Computed values

| crystal | symmetry | case | functional | result |
|---|---|---|---|---|
| Rb3NiO2 | P42/mnm | spin-unpolarized | DFT (r2SCAN) | D(E) averaged from about 0.4 eV below to about 0.4 eV above EF 0.929 states/eV per atom; E − E(FM start) 541.0 meV per Ni atom |
| YRu2Cd3 | P6/mmm | pressure: 10 GPa | SG4 | D(E) averaged from about 0.2 eV below to about 0.2 eV above EF 0.907 states/eV per atom |